surface Ti vacancy on Si/Ti-terminated Ti$_5$Si$_3$(10-11) (Mn$_5$Si$_3$ structure), ideal cut, lowest-energy termination / GGA-PBEsol (remark: the same calculation in r2SCAN missed its lab check on pure metals' adatoms; uses lower magnetic states in which it wasn't relaxed; the path runs obliquely to this direction) / migration energy barrier in the [010] direction: 2.39 eV / Q$_∥$ (E$_f$ + E$_m$) for diffusion parallel to [010], stoichiometric crystal at 300 °C: 2.74 eV / migration energy E$_m$ for motion across [010]: 2.39 eV / activation energy for diffusion perpendicular to [010] (formation + migration), stoichiometric crystal at 300 °C: 2.74 eV
ZnO (zinc oxide), interstitial He (He$_{i}$) diffusion, path: the lowest for long-range travel along one line, charge 0 / r²SCAN (remark: not checked against measurements) / migration barrier E$_m$: 0.93 eV / pressure derivative of the migration barrier, dE_m/dP: 1.8 Å3 / strain derivative of the migration barrier for biaxial strain in the (001) plane (tensile positive): -71 meV/% / strain derivative of the migration barrier for uniaxial stress along [100] (tensile strain positive): -19 meV/%